DFT results

At the r2SCAN level, CuAl2AsSe2 (space group I-4m2, No. 119) shows a distance to the next valence band of 0.00 eV. At the r2SCAN level, the Ca-Ag-In compound CaAg8In4 (space group I4/mmm, No. 139) shows a volume of 20.5 Å³ per atom.